Simulation summary

Within DD-r2SCANH with spin-orbit coupling, InAsO3 in Pnma is found to have a calculated band gap of 4.16 eV.

Within DFT (r2SCAN), the (111) facet of vanadium carbide (V5C2) in C2/m is found to have a surface energy of 3.03 J/m2.